SiOCH model surface of methylated a-SiO2 (2.8 Si-CH3/nm², 1.4 OH/nm²), Co(CO)3(NO) adsorbed, 1.45 nm² periodic slab model | transition-state theory on ωB97M-V//r2SCAN+rVV10 (remark: not checked against measurements; its electronic state is in doubt; one patch of a glass that a learned potential made; the slab may have a lower form) | Arrhenius Ea for molecular desorption at 250 °C 0.43 eV | log10 of the first-order rate constant for molecular desorption in s⁻¹ at 150 °C 11.8 | log10 of the first-order rate constant for molecular desorption in s⁻¹ at 250 °C 12.8
clean W(110), MoOF4 adsorbed on a full inhibitor layer of butanethiol (bound by BuSH → C4H9* + S* + ½ H2; 2.7 per nm²), 1.48 nm² periodic slab model | transition-state theory on r2SCAN+rVV10 (remark: not checked against measurements; the inhibitors move aside, over an unknown barrier; with estimated vibrations) | Arrhenius Ea for molecular desorption at 400 °C 2.81 eV | log₁₀ of the Arrhenius prefactor for desorption of the intact molecule, in s⁻¹, at 400 °C 18.5 | log10 of the first-order rate constant for molecular desorption in s⁻¹ at 250 °C -8.6 | log10 of the first-order rate constant for molecular desorption in s⁻¹ at 400 °C -2.5 | log10 of the first-order rate constant for molecular desorption in s⁻¹ at 550 °C 1.3
a-Al2O3 with a surface OH coverage of 7.2 per nm², MoCl5 adsorbed on a full inhibitor layer of ethanol (bound by EtOH + OH* → C2H5O* + H2O; 5.4 per nm²), 1.11 nm² periodic slab model | transition-state theory on r2SCAN+rVV10 (remark: not checked against measurements; one patch of a glass that a learned potential made; the slab has a lower form; with estimated vibrations) | Arrhenius Ea for molecular desorption at 400 °C 0.92 eV | log₁₀ of the Arrhenius prefactor for desorption of the intact molecule, in s⁻¹, at 400 °C 19.4 | log10 of the first-order rate constant for molecular desorption in s⁻¹ at 250 °C 10.5 | log10 of the first-order rate constant for molecular desorption in s⁻¹ at 400 °C 12.5
amorphous Si3N4 surface with 4.3 NH2 nm⁻² and 4.3 NH nm⁻², dicarbonyl(cyclopentadienyl)(ethyl)ruthenium adsorbed on a full inhibitor layer of acetylacetone (enol) (bound by Hacac + NH2* → C5H7O2* + NH3; 3.4 per nm²), less one molecule per cell,, 1.16 nm² periodic slab model | transition-state theory on rev-vdW-DF2//r2SCAN+rVV10 (remark: not checked against measurements; one patch of a glass that a learned potential made; the slab has a lower form; with estimated vibrations) | Arrhenius Ea for molecular desorption at 250 °C 0.67 eV | log10 of the first-order rate constant for molecular desorption in s⁻¹ at 150 °C 10.0 | log10 of the first-order rate constant for molecular desorption in s⁻¹ at 250 °C 11.5 | log10 of the first-order rate constant for molecular desorption in s⁻¹ at 350 °C 12.5
clean Ru(0001), (diisopropylamino)silane adsorbed, 1.01 nm² periodic slab model | transition-state theory on optB88-vdW//r2SCAN+rVV10 (remark: not checked against measurements; a lower, reacted state exists) | Arrhenius Ea for molecular desorption at 250 °C 0.94 eV | log10 of the first-order rate constant for molecular desorption in s⁻¹ at 150 °C 6.8 | log10 of the first-order rate constant for molecular desorption in s⁻¹ at 250 °C 9.0 | log10 of the first-order rate constant for molecular desorption in s⁻¹ at 350 °C 10.4 | log10 of the first-order rate constant for molecular desorption in s⁻¹ at 450 °C 11.4
bare C54-TiSi2(001), MoO2Cl2 adsorbed on a full inhibitor layer of acetic acid (bound by AcOH → C2H3O2* + H*; 3.2 per nm²), less one molecule per cell,, 1.57 nm² cell | transition-state theory on optB88-vdW//r2SCAN+rVV10 (remark: not checked against measurements; its electronic state is in doubt; the slab has a lower form; with estimated vibrations) | Arrhenius Ea for molecular desorption at 400 °C 2.74 eV | log10 of the first-order rate constant for molecular desorption in s⁻¹ at 250 °C -8.6 | log10 of the first-order rate constant for molecular desorption in s⁻¹ at 400 °C -2.6 | log10 of the first-order rate constant for molecular desorption in s⁻¹ at 550 °C 1.1
bare TiN(100) slab, tetrakis(dimethylamido)molybdenum adsorbed on a full inhibitor layer of acetic acid (bound by AcOH → C2H3O2* + ½ H2; 5.6 per nm²), less one molecule per cell,, 1.78 nm² periodic slab model | transition-state theory on r2SCAN+rVV10 (remark: not checked against measurements; its electronic state is in doubt; with estimated vibrations) | Arrhenius Ea for molecular desorption at 250 °C 0.94 eV | log₁₀ of the Arrhenius prefactor for desorption of the intact molecule, in s⁻¹, at 250 °C 18.6 | log10 of the first-order rate constant for molecular desorption in s⁻¹ at 150 °C 7.4 | log10 of the first-order rate constant for molecular desorption in s⁻¹ at 250 °C 9.6 | log10 of the first-order rate constant for molecular desorption in s⁻¹ at 350 °C 11.0
a-HfO2 with a surface OH coverage of 6.7 per nm², tetrakis(dimethylamido)hafnium adsorbed on a full inhibitor layer of bis(dimethylamino)dimethylsilane (bound by SiMe2(NMe2)2 + H* → SiC4H12N* + C2H7N; 1.7 per nm²), 1.19 nm² periodic slab model | transition-state theory on HSE06-D3(BJ)//r2SCAN+rVV10 (remark: not checked against measurements; one patch of a glass that a learned potential made; with estimated vibrations) | Arrhenius Ea for molecular desorption at 250 °C 0.92 eV | log10 of the first-order rate constant for molecular desorption in s⁻¹ at 150 °C 8.2 | log10 of the first-order rate constant for molecular desorption in s⁻¹ at 250 °C 10.3 | log10 of the first-order rate constant for molecular desorption in s⁻¹ at 350 °C 11.7